{"compound": "Ca2SeTe", "space_group": "R-3m, rhombohedral", "method": "r²SCAN", "lattice constant a [Å]": 4.348, "lattice constant c [Å]": 21.39, "density [g/cm³]": 4.078, "mean distance to the nearest neighbour [Å]": 3.047}